Simulation summary

r²SCAN predicts that tetragonal CaCo4As2 (P42/mnm, No. 136) has a Co–As nearest-neighbor distance of 2.40 Å and a Ca–As nearest-neighbor distance of 2.90 Å.
r²SCAN predicts that cubic Ir7Pt (Fm-3m, No. 225) has a distance between nearest iridium atoms of 2.73 Å and an Ir–Pt nearest-neighbor distance of 2.73 Å.
r2SCAN+rVV10 gives orthorhombic CuInNpSe3 (Cmcm, No. 63) a Cu–Se nearest-neighbor distance of 2.42 Å, a Np–Se nearest-neighbor distance of 2.82 Å and an In–Se nearest-neighbor distance of 3.27 Å.
r²SCAN gives monoclinic Sc2Ir2Ga3Al (Cm, No. 8) an Ir–Al nearest-neighbor distance of 2.50 Å, an Ir–Ga nearest-neighbor distance of 2.53 Å and a Sc–Ir nearest-neighbor distance of 2.71 Å.